r2SCAN on r2SCAN+rVV10 geometries run on T-phase (P42/nmc) Hf0.5Zr0.5O2 (101) film with 6 layers of metal ions and vacuum on both sides, indexed on a 3.6 × 3.6 × 5.2 Å cell, Hf and Zr in alternate planes, bare, doped with 2 Gd for Hf and 1 O vacancy per 45 Å² cell, dopants in the second cation layer (remark: the same calculation in r2SCAN+rVV10 missed its lab check; the doped film is only metastable with the dopants in the middle) finished: segregation energy from the film's middle (negative if favorable) = -0.511 eV per Gd
CCSD(T)//ωB97X-D3(BJ) run on the gas-phase dissociative electron attachment e⁻ + SiHBr2I → SiHBr2⁻ + I (remark: not checked against measurements) finished: thermochemical threshold energy at 0 K = 0.45 eV
rev-vdW-DF2//r2SCAN+rVV10 run on bare Ru(0001), reaction CoCp(CO)2 → Co(C5H5)(CO)* + CO* (CoCp(CO)2 = dicarbonyl(cyclopentadienyl)cobalt) at a full inhibitor layer of butanethiol (bound by BuSH → C4H9S* + ½ H2; 5.7 per nm²), less one molecule per cell,, 1.57 nm² cell (remark: not checked against measurements; its electronic state is in doubt; the inhibitors move aside, over an unknown barrier) finished: reaction energy (from the separated reactants to the adsorbed products) = -1.54 eV
optB88-vdW//rev-vdW-DF2 run on an adlayer of OH on Si-terminated ZrSi2(021) (axes c < a < b), 0.92 nm² cell (remark: not checked against measurements; the surface itself rearranges; lies above a mixture of thinner and denser layers in rev-vdW-DF2) finished: mean formation energy per adsorbate (10.9 per nm², against H2O(g) and H2(g)) = -1.25 eV
r2SCAN+rVV10 run on a rearranged form of amorphous Si3N4 with NH2 and NH, after adsorbing 5.2 HF per nm², 1.16 nm² cell (remark: a rebuilt layer, which a real surface needn't reach; one patch of a glass that a learned potential made) finished: mean Bader charge (added F bonded to 1 Si) = -0.89 e, mean F-Si bond length (added F bonded to 1 Si) = 1.609 Å
B2GP-PLYP-D3(BJ)//ωB97X-D3(BJ) run on the gas-phase dissociation HfF → Hf + F (remark: not checked against measurements; an atom's spin-orbit lowering may be too small) finished: bond dissociation energy at 0 K = 6.87 eV
HISS run on quartz (silica) (P3_221), carbon at an interstitial site (C_i), total magnetic moment 0 μB for q = 0 and 1 μB for q = -1 (remark: such values missed their lab check) finished: relaxation energy (charge 0, from the geometry of charge -1) = 2.34 eV, relaxation energy (charge -1, from the geometry of charge 0) = 1.75 eV
PBE0-D3(BJ)//ωB97X-D3(BJ) run on OH⁺ + AlCl(OH) + 2e⁻ fragmentation channel of gas-phase AlCl(OH)2 under electron impact (remark: not checked against measurements) finished: thermochemical threshold energy at 0 K = 18.17 eV
r²SCAN run on orthorhombic SnNi2P (Pnma), setting with b shortest and a longest finished: lattice constant a = 12.934 Å, lattice constant b = 3.556 Å, lattice constant c = 5.045 Å
scalar-relativistic ωB97M-V run on isolated Sr⁰–Zr⁰ atom pair, pair energy minus the sum of the isolated-atom energies, lowest state found (remark: not checked against measurements) finished: interaction energy (2.2 Å apart) = 1.924 eV, interaction energy (2.4 Å apart) = 1.063 eV, interaction energy (2.6 Å apart) = 0.523 eV
RPBE//rev-vdW-DF2 run on H atom transfer from adsorbed CH3CCHCCH2 to the Al-terminated RuAl(100) surface, leaving CH2CCHCCH2* (remark: not checked against measurements) finished: reaction energy (each species adsorbed separately) = 0.72 eV
r²SCAN run on low-density non-crystalline InGaZnO4 (mass density 5.53 g/cm³), Ga atom (bonded to 4 O; to 5 O without the defect; 2.22 Å from the defect) at an O vacancy (charge 0; the missing O was bonded to 3 In and 1 Ga; nearest metals In at 2.2 Å, Ga at 2.2 Å, In at 2.4 Å, In at 2.8 Å and In at 3.0 Å) (remark: such values missed their lab check; a learned potential made the glass) finished: quadrupole coupling C_Q of ⁷¹Ga = 12.5 MHz, field-gradient asymmetry η = 0.83